DFT results

Formula, Space group, Functional, Result
NaTl3Tc2O8, "C2/m, monoclinic", r2SCAN, "electrons per atom (filled shells, O 2p) 4.8; band centre from the Fermi level (filled shells, O 2p) -4.83 eV"
PtCu2Zn, "Pmmn, orthorhombic", r2SCAN, "electrons per atom (filled shells, Pt 5d) 9.3; band centre from the Fermi level (filled shells, Pt 5d) -3.40 eV; electrons per atom (filled shells, Cu 3d) 9.8; band centre from the Fermi level (filled shells, Cu 3d) -2.84 eV; electrons per atom (filled shells, Zn 3d) 10; band centre from the Fermi level (filled shells, Zn 3d) -7.52 eV"
YCuBN, P4/nmm, r2SCAN, "electrons per atom (filled shells, Y 4d) 1.7; band centre from the Fermi level (filled shells, Y 4d) -3.84 eV; electrons per atom (filled shells, Cu 3d) 9.6; band centre from the Fermi level (filled shells, Cu 3d) -3.79 eV; electrons per atom (filled shells, B 2p) 2.4; band centre from the Fermi level (filled shells, B 2p) -4.47 eV"
YNi3Ga2, "P6/mmm, hexagonal", r2SCAN, "electrons per atom (filled shells, Y 4d) 2.1; band centre from the Fermi level (filled shells, Y 4d) -2.73 eV; electrons per atom (filled shells, Ni 3d) 8.8; band centre from the Fermi level (filled shells, Ni 3d) -2.12 eV; electrons per atom (filled shells, Ga 4s) 1.2; band centre from the Fermi level (filled shells, Ga 4s) -7.33 eV"
BaCu9Sn4, "I4/mcm, tetragonal", r2SCAN, "electrons per atom (filled shells, Sn 5p) 3.4; band centre from the Fermi level (filled shells, Sn 5p) -3.48 eV"
Dy5CoSb2, "Pnma, orthorhombic", r2SCAN+rVV10, "electrons per atom (filled shells, Dy 5d) 2.2; band centre from the Fermi level (filled shells, Dy 5d) -1.96 eV; electrons per atom (filled shells, Co 3d) 7.9; band centre from the Fermi level (filled shells, Co 3d) -1.76 eV; electrons per atom (filled shells, Sb 5s) 1.5; band centre from the Fermi level (filled shells, Sb 5s) -9.93 eV"
InGa2Sn, Pmmn, r2SCAN, "electrons per atom (filled shells, Ga 4p) 1.9; band centre from the Fermi level (filled shells, Ga 4p) -3.68 eV; electrons per atom (filled shells, Sn 5s) 1.4; band centre from the Fermi level (filled shells, Sn 5s) -6.74 eV; electrons per atom (filled shells, Sn 5p) 2.3; band centre from the Fermi level (filled shells, Sn 5p) -3.08 eV"
RbLiBiF6, "P-31c, trigonal", r2SCAN, "electrons per atom (filled shells, F 2p) 5.6; band centre from the valence band top (filled shells, F 2p) -3.34 eV"
Ba4GeAs4, P42/nmc, r2SCAN+rVV10, "electrons per atom (filled shells, Ba 5p) 6.0; band centre from the valence band top (filled shells, Ba 5p) -13.26 eV; electrons per atom (filled shells, Ge 4s) 1.3; band centre from the valence band top (filled shells, Ge 4s) -9.16 eV; electrons per atom (filled shells, Ge 4p) 2.6; electrons per atom (filled shells, As 4s) 1.7"
Fe13Co3, "Amm2, orthorhombic", r2SCAN, "electrons per atom (filled shells, Fe 3d) 6.8; band centre from the Fermi level (filled shells, Fe 3d) -2.43 eV; electrons per atom (filled shells, Co 3d) 7.8; band centre from the Fermi level (filled shells, Co 3d) -2.64 eV"
Ag6ZnSn, "Amm2, orthorhombic", r2SCAN, "electrons per atom (filled shells, Sn 5p) 3.4; band centre from the Fermi level (filled shells, Sn 5p) -3.52 eV"
SrLa2Co, "R-3m, rhombohedral", r2SCAN, "electrons per atom (filled shells, La 5d) 2.3; band centre from the Fermi level (filled shells, La 5d) -1.57 eV; electrons per atom (filled shells, La 4f) 0.2; band centre from the Fermi level (filled shells, La 4f) -1.37 eV; electrons per atom (filled shells, Co 3d) 8.0; band centre from the Fermi level (filled shells, Co 3d) -1.55 eV"
Mg4HfIn5, "P4/mmm, tetragonal", r2SCAN, "electrons per atom (filled shells, Hf 5d) 3.1; band centre from the Fermi level (filled shells, Hf 5d) -1.84 eV; electrons per atom (filled shells, In 5s) 1.3; band centre from the Fermi level (filled shells, In 5s) -5.66 eV; electrons per atom (filled shells, In 5p) 2.7; band centre from the Fermi level (filled shells, In 5p) -3.10 eV"
Ni8SiB2, "C2/m, monoclinic", r2SCAN, "electrons per atom (filled shells, Ni 3d) 8.8; band centre from the Fermi level (filled shells, Ni 3d) -2.12 eV; electrons per atom (filled shells, Si 3p) 3.1; band centre from the Fermi level (filled shells, Si 3p) -4.78 eV; electrons per atom (filled shells, B 2p) 2.8; band centre from the Fermi level (filled shells, B 2p) -4.72 eV"
Rb2ZnCo3F12, P-1, r2SCAN+U, "electrons per atom (filled shells, F 2p) 5.7; band centre from the valence band top (filled shells, F 2p) -4.10 eV"
Na2TlNpBr6, "R3, rhombohedral", r2SCAN+U, "electrons per atom (filled shells, Tl 6s) 2.0; band centre from the valence band top (filled shells, Tl 6s) -4.08 eV; electrons per atom (filled shells, Tl 6p) 0.7; electrons per atom (filled shells, Np 6d) 1.7; electrons per atom (filled shells, Np 5f) 4.2; band centre from the valence band top (filled shells, Np 5f) -0.31 eV"
Nb10Ge6S, P-31m, r2SCAN, "electrons per atom (filled shells, S 3p) 4.1; band centre from the Fermi level (filled shells, S 3p) -6.81 eV"
In2UBr4Cl2, C2/m, r2SCAN+U, "electrons per atom (filled shells, Br 4p) 5.3; band centre from the valence band top (filled shells, Br 4p) -2.06 eV; electrons per atom (filled shells, Cl 3p) 5.3; band centre from the valence band top (filled shells, Cl 3p) -2.56 eV"
CuP2TeO8, P21/m, r2SCAN+U, "electrons per atom (filled shells, Te 5p) 1.8; band centre from the valence band top (filled shells, Te 5p) -5.49 eV; electrons per atom (filled shells, O 2p) 5.0; band centre from the valence band top (filled shells, O 2p) -3.11 eV"
PtTeCl2, "P21/m, monoclinic", r2SCAN+rVV10, "electrons per atom (filled shells, Cl 3p) 5.4; band centre from the valence band top (filled shells, Cl 3p) -2.63 eV"
La2YRh4Sn3, P-4m2, r2SCAN, "electrons per atom (filled shells, Rh 4d) 8.5; band centre from the Fermi level (filled shells, Rh 4d) -2.37 eV; electrons per atom (filled shells, Sn 5s) 1.3; band centre from the Fermi level (filled shells, Sn 5s) -7.95 eV; electrons per atom (filled shells, Sn 5p) 2.7; band centre from the Fermi level (filled shells, Sn 5p) -2.90 eV"
AgAu3Si, Amm2, r2SCAN, "electrons per atom (filled shells, Ag 4d) 9.9; band centre from the Fermi level (filled shells, Ag 4d) -4.45 eV; electrons per atom (filled shells, Au 5d) 9.7; band centre from the Fermi level (filled shells, Au 5d) -4.87 eV; electrons per atom (filled shells, Si 3p) 2.9; band centre from the Fermi level (filled shells, Si 3p) -4.54 eV"
YAuGa2, "Cmcm, orthorhombic", r2SCAN, "electrons per atom (filled shells, Y 4d) 2.2; band centre from the Fermi level (filled shells, Y 4d) -2.92 eV; electrons per atom (filled shells, Au 5d) 9.5; band centre from the Fermi level (filled shells, Au 5d) -5.63 eV; electrons per atom (filled shells, Ga 4s) 1.1; band centre from the Fermi level (filled shells, Ga 4s) -7.14 eV"
Na2Sr2NpO6, C2/m, r2SCAN+U, "electrons per atom (filled shells, Np 6d) 1.7; band centre from the valence band top (filled shells, Np 6d) -2.74 eV; electrons per atom (filled shells, Np 5f) 3.6; band centre from the valence band top (filled shells, Np 5f) -1.07 eV; electrons per atom (filled shells, O 2p) 4.9; band centre from the valence band top (filled shells, O 2p) -1.59 eV"